DFT results

r²SCAN gives the 19 O atoms (those within 4 Å of the defect) at an O vacancy holding two H (charge 0; as two H on metals; the missing O was bonded to 3 Ga; nearest metals Ga at 1.8 Å, Ga at 1.8 Å, Ga at 2.5 Å, Ga at 3.1 Å and Ga at 3.5 Å) in amorphous Ga2O3 (remark: not checked against measurements; a learned potential made the glass) a mean O 1s ΔBE (initial state, same atoms, defective minus defect-free) of 0.06 eV. HSE gives an O vacancy in amorphous InGaZnO4 of low density (4.75 g/cm³) (168-atom sample no. 2) (remark: a learned potential made the glass; not checked against measurements; the highest saddle's energy is only estimated) a long-range E$_m$ from the lowest-energy site in the +2 charge state of 1.83 eV. HSE06 on r²SCAN+rVV10 geometries gives polar orthorhombic (Pca21) HfO2 with Ce on 6.25% of the cation sites ((001) film at -1% biaxial strain, one quasi-random Hf30Ce2O64 cell, uniform polarization reversal with the polar and spacer layers swapping roles) (remark: not checked against measurements) a barrier height for polarization switching of 67.9 meV per formula unit. RPBE ΔSCF on r²SCAN+rVV10 geometries gives a C atom (bonded to H and 2 C; one of 3 alike) of intact adsorbed pyridine on adsorbate-free Al(111) (adsorbed at a surface density of 0.91 × 10¹⁴ per cm²) (remark: its lab check passed, but had no case like this; a charge-transfer final state, so the main line may lie higher) a C 1s core-level binding energy relative to E$_F$ (calibrated against one experimental peak) of 284.99 eV. PBEsol ΔSCF on r²SCAN+rVV10 geometries gives an O atom (bonded to C; one of 3 alike) of intact adsorbed W(CO)6 on O-precovered Ru(0001) (0.25 ML, hcp sites, 2×2) (adsorbed at a surface density of 0.99 × 10¹⁴ per cm²) (remark: its lab check passed, but had no case like this; at best metastable, as a reacted form is lower) an O 1s core-level binding energy relative to E$_F$ (calibrated against one experimental peak) of 532.88 eV. LAK on r²SCAN geometries gives an In atom (neighbours O at 2.07, 2.08, 2.13, 2.17 and 2.31 Å; nearest metal Ga at 3.01 Å; 2.65 Å from the defect) at interstitial H (charge 0; as a hydroxyl; nearest metals Ga at 2.4 Å, Ga at 2.6 Å, In at 2.7 Å, In at 2.8 Å and Ga at 2.8 Å) in amorphous In-Ga-O with In:Ga = 1:1 (remark: a learned potential made the glass; this form is never the stable one in HSE06) a N$_s$↑ − N$_s$↓ in the atom's PAW sphere of 0.011 electrons, a spin-up minus spin-down p occupancy of the atom's PAW sphere of 0.015 electrons and a net spin of d character in the atom's projector augmented-wave sphere of 0.010 electrons. ωB97M-V//ωB97X-D3(BJ) gives gaseous SnH(OMe) (name: hydrido(methoxo)tin) an E(cation, optimized) − E(cation, neutral geometry) of -0.47 eV and a ΔE for anion relaxation from the neutral equilibrium structure of -0.13 eV. optB88-vdW//rev-vdW-DF2 gives the reaction cyclo[C(CHCH3)CHCHCHCH]* → cyclo[C(CH)CHCHCHCH]* + CH3* on Ni-terminated δ-Ni2Si(100) (axes b < a < c) (remark: the same calculation in rev-vdW-DF2 missed its lab check) an activation energy from the adsorbed reactant of 1.60 eV and a transition-state energy relative to the gas-phase reactant of -0.96 eV. r²SCAN predicts that one impact of a neutral 25 eV Ar atom on p(2×2) buckled-dimer model of the bare Si$_{0.5}$Ge$_{0.5}$(100) surface (incident along the normal, aimed at a point 0.1 Å from the highest atom, which is Ge, on a line that passes 0.09 Å from Ge at the top and 1.84 Å from Ge 1.7 Å below the top, slab at 0 K) (remark: not checked against measurements; a longer run might end differently; one trajectory, not a mean) has a residual energy change ΔE (relaxed slab and departed species at rest minus unperturbed slab and free projectile) of 3.14 eV. optB88-vdW//rev-vdW-DF2 predicts that decomposition of adsorbed CHNH$_2$ to adsorbed NH$_2$ and adsorbed CH on Co/Si-terminated CoSi$_2$(110) (remark: the same calculation in rev-vdW-DF2 missed its lab check) has an activation energy from the adsorbed reactant of 1.13 eV. HSE gives the $\mathrm{As_{Si}}$-$\mathrm{v_{Si}}$ associate in silicon-I (most stable geometry for each charge state) (remark: the spin is unsure) an algebraically smallest eigenvalue of P$_{ij}$, the elastic dipole tensor, in the -1 charge state with E$_F$ at the valence-band edge (positive if the crystal expands) of -28.6 eV, a middle eigenvalue of the elastic dipole tensor, charge state -1, E$_F$ at the valence band maximum (positive for lattice expansion) of -9.1 eV and a P$_1$ in the -1 charge state for E$_F$ = E$_v$ (elastic dipole principal values ordered P$_1$ ≥ P$_2$ ≥ P$_3$, positive for dilatation of the crystal) of -3.7 eV. rev-vdW-DF2 on r²SCAN+rVV10 geometries gives one CO2 molecule in hydrogenated amorphous carbon (a-C:H) with 36% H (modelled as C96H54) (at one cell's bottleneck, in a ring of 21 C atoms, centred 1.52 Å from the nearest atom of the undisturbed glass, closest contact O to H 1.83 Å) (remark: not checked against measurements; the glass is a bond-switching model; for the intact gas, which may also react with the glass) an overall permeation barrier along the optimal minimum-energy path (MEP) through the glass, referenced to the isolated gas species of 2.16 eV and a migration barrier from the lowest-energy site to the highest saddle point on the most favorable path through the glass of 1.96 eV. r²SCAN + spin-orbit coupling + Boltzmann transport with a constant mean free path gives Y4RuCd in F-43m (r2SCAN structure) (remark: the same calculation in r2SCAN missed its lab check) an ordinary R$_H$ at 295 K (low-field limit, negative if electron-like) of 1.81 ×10⁻¹⁰ m³/C. ωB97X-D3(BJ) predicts that gaseous HfClBr3⁺ (doublet, cation of: tribromochlorohafnium) has an internuclear separation R(Hf–Cl) of 2.268 Å, a shortest central atom–ligand distance d(Hf–Br) of 2.409 Å, a longest center-to-ligand Hf–Br distance of 2.529 Å, a smallest angle between two Hf–Br bonds at the same Hf atom of 71 deg, a maximum Br-Hf-Br angle of 116 deg and a Br-Hf-Cl bond angle of 116 deg. PBEsol ΔSCF on HSE06 geometries predicts that a Si atom (bonded to 4 O at 1.59 to 1.67 Å; 3.2 Å from the defect's centre; 1.2 Å into the amorphous SiO2 from the interface) at interstitial Hf (charge +4; 1.4 Å into the amorphous SiO2 from the interface) in a stack of m-HfO$_2$(001) on a-SiO$_2$ (remark: atoms' shifts narrowly missed their lab check; one small model of the interface; includes a wider rearrangement of the stack; atoms move off their sites; the frozen core made Si's shifts 12% too large in test molecules) has a core-level shift (CLS) of Si 2p from its mean binding energy inside the pristine (defect-free) amorphous SiO$_2$ of 0.89 eV, a Si 2p core-level shift in the initial-state approximation, relative to the average for atoms inside the amorphous SiO$_2$ in the absence of the defect of 1.44 eV and a screening contribution to the Si 2p binding-energy shift with respect to the average inside the a-SiO$_2$ without the defect of -0.55 eV. PBE0-D3(BJ)//ωB97X-D3(BJ) gives the gas-phase dissociative electron attachment e⁻ + HfCpBr → HfBr + Cp⁻ (remark: not checked against measurements; a ground state's spin is unsure) a reaction threshold energy from thermochemistry at 0 K of 3.02 eV.